DFT results

* I7TeZr3 in P3m1, trigonal: r2SCAN+rVV10 magnetic moment 0.27 μB/atom
* CsSe2U in R-3m, rhombohedral: r2SCAN+rVV10 magnetic moment 0.75 μB/atom
* Cr4RuRh in F-43m: r2SCAN magnetic moment 0.00 μB/atom
* Au3MnTe4 in P-43m, cubic: r2SCAN+rVV10 magnetic moment 0.00 μB/atom
* CuTiV in P4/nmm, tetragonal: r2SCAN magnetic moment 0.00 μB/atom
* Co2VZr2 in Immm, orthorhombic: r2SCAN magnetic moment 0.00 μB/atom
* betaI-CoLi2O4Si: r2SCAN+U magnetic moment 0.00 μB/atom
* AsCrTe in P2_13, cubic: r2SCAN magnetic moment 1.00 μB/atom
* BaCl8Fe2Tl in C2/m, monoclinic: r2SCAN+U+rVV10 magnetic moment 0.75 μB/atom
* Co2GaZr in P6_3/mmc, hexagonal: r2SCAN magnetic moment 0.00 μB/atom
* LaNi4Pt in Cmmm, orthorhombic: r2SCAN magnetic moment 0.29 μB/atom
* Gd11In9Ni4 in Cmmm, orthorhombic: r2SCAN magnetic moment 0.96 μB/atom
* ScZrP in Pnma: r2SCAN magnetic moment 0.05 μB/atom
* Sc3Co3Ga8 in Immm: r2SCAN magnetic moment 0.00 μB/atom
* CoPd2Pt8 in C2/m: r2SCAN magnetic moment 0.43 μB/atom
* CuFeRb2Se4 in Fddd, orthorhombic: r2SCAN+rVV10 magnetic moment 0.38 μB/atom
* K6ReP4 in P63mc: r2SCAN+rVV10 magnetic moment 0.08 μB/atom
* GdO8P2Tl in I-4m2, tetragonal: r2SCAN magnetic moment 0.58 μB/atom
* Ti12Al3Ge in Pmmm: r2SCAN magnetic moment 0.04 μB/atom
* Cs3EuSb2O6 in P-3m1: r2SCAN magnetic moment 0.50 μB/atom
* Bi5GaLa8 in I-4, tetragonal: r2SCAN+rVV10 magnetic moment 0.26 μB/atom
* K2MnCl4·2H2O in I-42m, tetragonal: r2SCAN+U magnetic moment 0.00 μB/atom
* Cl6KMgTi in C2/c, monoclinic: r2SCAN+U+rVV10 magnetic moment 0.11 μB/atom
* CsMnGe2Br8 in P-1: r2SCAN+U+rVV10 magnetic moment 0.33 μB/atom
* KGdSe2 in R-3m: r2SCAN+rVV10 magnetic moment 0.00 μB/atom
* Co2NiSe6 in C2/m, monoclinic: r2SCAN+rVV10 magnetic moment 0.00 μB/atom
* Y4Fe3Ga16 in P4/mmm: r2SCAN magnetic moment 0.00 μB/atom
* Ga2Ti2V in P4/mbm, tetragonal: r2SCAN magnetic moment 0.00 μB/atom
* RbCrP2SeS6 in C2: r2SCAN+rVV10 magnetic moment 0.00 μB/atom
* VZn13 in C2/m: r2SCAN magnetic moment 0.00 μB/atom
* Ba4GeP in I4_1/amd, tetragonal: r2SCAN magnetic moment 0.17 μB/atom
* AlGeV6 in Pm-3, cubic: r2SCAN magnetic moment 0.30 μB/atom